DFT results

Calculations on Bi$_{3}$Sb$_{5}$O$_{14}$ (P1) with TPSS (remark: doubtful: it includes the strain energy of another functional's geometry) yield a formation energy referenced to the P-1 phases of Bi$_{4}$O$_{7}$ and Sb$_{4}$O$_{7}$ of 26.14 meV per atom.